Simulation summary

At the transition-state theory on RPBE//r²SCAN+rVV10 level, the reaction Sb (adatom) + Si (top layer) → Sb (top layer) + Si (adatom) (an adatom's exchange into the top layer) on bare Si(001)-2×1 surface (surface cell area 2.36 nm²) (remark: not checked against measurements; a bare dimer is flat rather than buckled in some state; its electronic state is in doubt; other bonds change too) shows a log10(k/s⁻¹) at 400 °C of 1.3, a log10(k/s⁻¹) at 600 °C of 4.0, a log10(k/s⁻¹) at 800 °C of 5.8 and a log10(k/s⁻¹) at 1000 °C of 7.0. According to transition-state theory on RPBE//r²SCAN+rVV10, the reaction H* + H* → H2(g) (recombinative desorption) at the two atoms of one dimer (Ge-H and Ge-H) on otherwise clean Ge(001)-2×1 with an in-plane strain of +1.5% (surface cell area 2.64 nm²) (remark: r2SCAN+rVV10 missed its lab check on barriers) has a log10(k/s⁻¹) at 300 °C of -0.9, a log10(k/s⁻¹) at 400 °C of 1.3 and a log10(k/s⁻¹) at 500 °C of 2.9. According to transition-state theory on rev-vdW-DF2//r²SCAN+rVV10, the reaction Si3H8(g) + H* → SiH3* + Si2H6(g) (exchange with a surface group; the molecule's Si atom gives one of its own H atoms to the leaving group, and takes the surface's) at a surface Ge atom next to Si on H-covered Si(001)-2×1 (2.36 nm² cell) (remark: not checked against measurements) has a log10 of the rate coefficient in s⁻¹ for crossing the barrier out of the adsorbed state at 800 °C of 5.3 and a log10 of the rate coefficient in s⁻¹ for crossing the barrier out of the adsorbed state at 1000 °C of 6.4. At the transition-state theory on RPBE//r²SCAN+rVV10 level, the etch step (*NH)(*O)SiF2 + HF(g) + H2O(g) → (*O)SiF3···*NH2 + H2O(g) (HF adding across the Si-N back bond, with H2O as the proton's relay; once the site has reacted with 1 HF) on amorphous Si2N2O with 1.7 × 10¹⁴ NH2/cm², 3.4 × 10¹⁴ OH/cm² and 3.4 × 10¹⁴ NH/cm² (reaction at the Si initially bound to F, F, O and N at 1.58, 1.60, 1.62 and 1.68 Å, respectively, 1.18 nm² slab cell) (remark: r2SCAN+rVV10 missed its lab check on barriers; a lower path may exist; its edge-sharing tetrahedra may be unusually reactive; one patch of a glass that a learned potential made; one site of one small amorphous model; the surface is metastable, as it has a lower form) shows a common logarithm of the rate coefficient in s⁻¹ for crossing the barrier from the adsorbed state at 25 °C of -12.7, a common logarithm of the rate coefficient in s⁻¹ for crossing the barrier from the adsorbed state at 250 °C of -2.3 and a common logarithm of the rate coefficient in s⁻¹ for crossing the barrier from the adsorbed state at 600 °C of 3.2. At the transition-state theory on RPBE//r²SCAN+rVV10 level, the reaction SiMe3* → SiMe2* + Me* (further dissociation; following SiMe3(NMe2) → SiMe3* + NMe2*; the grafted Si is bonded to one Ir of the surface) on Ir(111) surface, no adsorbates or surface termination groups (surface cell area 1.02 nm²) (remark: not checked against measurements) shows a lg(k/s⁻¹), path start → TS, at 100 °C of 3.7, a lg(k/s⁻¹), path start → TS, at 200 °C of 5.5, a lg(k/s⁻¹), path start → TS, at 300 °C of 6.6 and a lg(k/s⁻¹), path start → TS, at 400 °C of 7.5. According to transition-state theory on HSE06-D3(BJ)//r²SCAN+rVV10, the reaction SiH3CH3(g) → SiH2CH3* + H* (dissociative adsorption) at two neighbouring top atoms (bare Si and bare Si) on Si(111) surface with all other surface sites capped by H (surface cell area 1.15 nm²) (remark: r2SCAN+rVV10 missed its lab check on barriers) has a log10 of the rate coefficient in s⁻¹ for crossing the barrier out of the adsorbed state at 800 °C of 11.1 and a log10 of the rate coefficient in s⁻¹ for crossing the barrier out of the adsorbed state at 1000 °C of 11.3. At the transition-state theory on r²SCAN+rVV10 level, the reaction Pb (adatom) + Ge (top layer) → Pb (top layer) + Ge (adatom) (an adatom's exchange into the top layer) on clean Si(001)-2×1, with its top layer of Ge (2.36 nm² cell) (remark: not checked against measurements; a spin crossing wasn't calculated; a structure isn't fully relaxed; its electronic state is in doubt) shows a log10(k/s⁻¹) at 400 °C of 2.5, a log10(k/s⁻¹) at 600 °C of 5.0, a log10(k/s⁻¹) at 800 °C of 6.5 and a log10(k/s⁻¹) at 1000 °C of 7.6. At the transition-state theory on HSE06-D3(BJ)//r²SCAN+rVV10 level, the reaction O-Zr(NMe2)3* → O-Zr(NMe2)(NMeCH2)* + HNMe2 (hydrogen transfer between ligands; following O-H* + Zr(NMe2)4 → O-Zr(NMe2)3* + HNMe2; the grafted Zr is bonded to one O and one OH of the surface) on SiO2(101) surface (α-cristobalite) bearing 4.9 OH/nm² as single silanols (surface cell area 1.63 nm²) (remark: not checked against measurements; a lower path may exist) shows a log10(k/s⁻¹) at 100 °C of -4.2, a log10(k/s⁻¹) at 200 °C of -0.7, a log10(k/s⁻¹) at 300 °C of 1.6 and a log10(k/s⁻¹) at 400 °C of 3.2. According to transition-state theory on rev-vdW-DF2//r²SCAN+rVV10, the reaction N-H* + Hf(NMe2)4 → N-Hf(NMe2)3* + HNMe2 (first ligand exchange) on NH2/NH-terminated β-Si3N4(10-10) (4.5 NH2 nm⁻², 4.5 NH nm⁻²) (surface cell area 1.32 nm²) (remark: r2SCAN+rVV10 missed its lab check on barriers) has a log10 of the rate coefficient in s⁻¹ for crossing the barrier out of the adsorbed state at 100 °C of 10.2, a log10 of the rate coefficient in s⁻¹ for crossing the barrier out of the adsorbed state at 200 °C of 10.7, a log10 of the rate coefficient in s⁻¹ for crossing the barrier out of the adsorbed state at 300 °C of 11.1 and a log10 of the rate coefficient in s⁻¹ for crossing the barrier out of the adsorbed state at 400 °C of 11.3. At the transition-state theory on r²SCAN+rVV10 level, the reaction O-H* + BCl3 → O-BCl2* + HCl (first ligand exchange) on hydroxylated α-Al2O3(0001), with 15.3 bridging OH per nm² (1.37 nm² cell) (remark: this method missed its lab check on barriers; the products lie above the transition state) shows a log10 of the rate coefficient in s⁻¹ for crossing the barrier out of the adsorbed state at 100 °C of 9.5, a log10 of the rate coefficient in s⁻¹ for crossing the barrier out of the adsorbed state at 200 °C of 10.2, a log10 of the rate coefficient in s⁻¹ for crossing the barrier out of the adsorbed state at 300 °C of 10.6 and a log10 of the rate coefficient in s⁻¹ for crossing the barrier out of the adsorbed state at 400 °C of 11.0. According to transition-state theory on HSE06-D3(BJ)//r²SCAN+rVV10, the reaction SiH4(g) → SiH3* + H* (dissociative adsorption; SiH3 goes to the Ge atom and H to the Si atom) at the two atoms of one dimer (bare Si and bare Ge) on clean (2×1)-reconstructed Si0.75Ge0.25(001) under −1.0% epitaxial strain, matched to Si (surface cell area 2.36 nm²) (remark: r2SCAN+rVV10 missed its lab check on barriers; one random arrangement of the alloy) has a log10 of the rate coefficient in s⁻¹ for crossing the barrier out of the adsorbed state at 800 °C of 10.2 and a log10 of the rate coefficient in s⁻¹ for crossing the barrier out of the adsorbed state at 1000 °C of 10.6. At the transition-state theory on HSE06-D3(BJ)//r²SCAN+rVV10 level, the reaction Zn (adatom) + Al (top layer) → Zn (top layer) + Al (adatom) (an adatom's exchange into the top layer) on bare AlAs(110) surface (surface cell area 1.36 nm²) (remark: not checked against measurements) shows a log10(k/s⁻¹) at 400 °C of 0.6, a log10(k/s⁻¹) at 550 °C of 2.8 and a log10(k/s⁻¹) at 700 °C of 4.3.